Calculated properties

Crystal	Case	Method	Remark	log10 θ_eq of the intact molecule at 250 °C, neglecting reactions
(0001) face of ruthenium with atomic oxygen adsorbed in one of every four hcp hollows (2×2 periodicity)	tricarbonyl(trimethylenemethane)ruthenium adsorbed on a full inhibitor layer of aniline (bound by aniline → C6H6N* + ½ H2; 4.0 per nm²), less one molecule per cell,, 1.76 nm² periodic slab, gas held at 10 Pa	transition-state theory on r2SCAN+rVV10	not checked against measurements; with estimated vibrations	-4.5
a-WO3:OH (4.1 nm⁻², W native-oxide model) after MoCl5 chemisorption, O-H* + MoCl5 → O-MoCl4* + HCl	H2 adsorbed, 1.46 nm² periodic slab, gas held at 10 Pa	transition-state theory on optB88-vdW//r2SCAN+rVV10	not checked against measurements; one patch of a glass that a learned potential made; the precursor's own reaction is doubtful	-6.6
clean copper (111) surface	HfCl4 adsorbed on a full inhibitor layer of pyridine (bound by pyridine → C5H4N* + ½ H2; 4.7 per nm²), less one molecule per cell,, 1.48 nm² periodic slab, gas held at 10 Pa	transition-state theory on rev-vdW-DF2//r2SCAN+rVV10	not checked against measurements; it binds more strongly between the inhibitors; rates may be too high at low temperature; with estimated vibrations	-7.5
clean tungsten (110) surface	triethylaluminium adsorbed on a full inhibitor layer of butanethiol (bound by BuSH → C4H9S* + ½ H2; 6.1 per nm²), 1.48 nm² periodic slab, gas held at 10 Pa	transition-state theory on r2SCAN+rVV10	not checked against measurements; with estimated vibrations	-9.3
amorphous HfO2 with 6.7×10¹⁴ OH/cm²	tetraisopropoxohafnium adsorbed on a full inhibitor layer of (dimethylamino)trimethylsilane (bound by SiMe3(NMe2) + H* → SiC3H9* + C2H7N; 2.5 per nm²), less one molecule per cell,, 1.19 nm² periodic slab, gas held at 10 Pa	transition-state theory on rev-vdW-DF2//r2SCAN+rVV10	not checked against measurements; one patch of a glass that a learned potential made; with estimated vibrations	-6.8
amorphous SiO2 with 4.1×10¹⁴ OH/cm²	dicarbonyl(cyclopentadienyl)(ethyl)ruthenium adsorbed on a full inhibitor layer of bis(dimethylamino)dimethylsilane (bound by SiMe2(NMe2)2 + H* → SiC4H12N* + C2H7N; 2.1 per nm²), less one molecule per cell,, 1.45 nm² periodic slab, gas held at 10 Pa	transition-state theory on r2SCAN+rVV10	not checked against measurements; one patch of a glass that a learned potential made; the reference layer relaxed to a lower form; the slab has a lower form; with estimated vibrations	-7.4
OH/H-terminated Si(100)-(2×1) (one of each per dimer, all OH on the same side of the dimer row)	(cyclopentadienyl)tris(dimethylamido)hafnium adsorbed, 1.18 nm² periodic slab, gas held at 10 Pa	transition-state theory on ωB97M-V//r2SCAN+rVV10	not checked against measurements	-7.3
clean TiN(100)	bis(ethylcyclopentadienyl)ruthenium adsorbed on a full inhibitor layer of pentanenitrile (bound by BuCN → C5H8N* + ½ H2; 2.8 per nm²), 1.78 nm² periodic slab, gas held at 10 Pa	transition-state theory on r2SCAN+rVV10	not checked against measurements; with estimated vibrations	-6.9
β-Si3N4(0001) with 6.0 OH and 6.0 NH per nm², carrying the product of O-H* + RuCpEt(CO)2 → O-Ru(C5H5)(CO)2* + C2H6	H2 adsorbed, 1.50 nm² periodic slab, gas held at 10 Pa	transition-state theory on rev-vdW-DF2//r2SCAN+rVV10	not checked against measurements; the slab has a lower form	-7.8
clean molybdenum (110) surface	Si(NCO)4 adsorbed on a full inhibitor layer of butanethiol (bound by BuSH → C4H9S* + ½ H2; 5.9 per nm²), 1.54 nm² periodic slab, gas held at 10 Pa	transition-state theory on rev-vdW-DF2//r2SCAN+rVV10	not checked against measurements; its electronic state is in doubt; with estimated vibrations	-10.8